β-Si3N4(0001) surface terminated with 6.0 NH2 and 6.0 NH per nm², band of the scissor of NH2 bonded to Si (the higher in wavenumber of 2 such; one mode per cell) at the reacting site after the step Ru(chd)(CO)3 → Ru(chd)(CO)2* + CO (chd = 1,3-cyclohexadiene), 1.5 nm² supercell by rev-vdW-DF2 (remark: not checked against measurements; the product may have lower forms) -> IR intensity per cell with the field normal to the surface 18 km/mol
Ge impurity in the Σ5 (001) twist GB of fcc Rh, lowest-energy site, one solute atom per 0.72 nm² by r2SCAN -> shortest Ge–Rh interatomic distance involving the solute 2.41 Å, Bader charge of solute Ge 0.46 e, V_Vor(Ge solute) 14.2 Å³